Computed values

* hydroxylated m-HfO2(-111) with terminal and bridging OH coverages of 2.3 and 2.3 nm⁻², surface Hf atom (bonded to 6 O, and to O of the adsorbate; 1.6 Å below the adsorbate-free surface's top heavy atom; one of 2 alike) beside the adsorbed product of the step O-H* + MoO2Cl2 → O-MoO2Cl* + HCl, coverage 0.76 per nm²: PBEsol ΔSCF on r2SCAN+rVV10 geometries (remark: its lab check passed, but had no case like this; the product may have lower forms; less sure for a transition metal in a compound) core-level Hf 4f7/2 binding-energy shift (relative to the substrate's own line) 0.15 eV